clean Si-Co-Si trilayer-terminated CoSi2(111), surface Co atom (bonded to 2 H and 7 Si; 0.3 Å below the adsorbate-free surface's top heavy atom) beside reacted H2 (split into 2 × H (on Co and Si)), surface coverage 0.91 nm⁻² by RPBE ΔSCF on r2SCAN+rVV10 geometries (remark: its lab check passed, but had no case like this; its calibration, in a metal, may not carry over; other products may be lower) => binding energy of the Co 2p3/2 photoemission line (zero at the Fermi level, calibrated using one measured line) 778.68 eV
bare Co(0001) slab, surface Co atom (bonded to 9 Co, and to C of the adsorbate; 0.1 Å above the adsorbate-free surface's top heavy atom) beside reacted MgCp2 (split into C5H5Mg (on Co) and C5H5 (on Co)), surface coverage 1.19 nm⁻² by PBEsol ΔSCF on r2SCAN+rVV10 geometries (remark: its lab check passed, but had no case like this; its calibration, in a metal, may not carry over; other products may be lower; about the mean of a spin-split line) => binding energy of the Co 2p3/2 photoemission line (zero at the Fermi level, calibrated using one measured line) 778.22 eV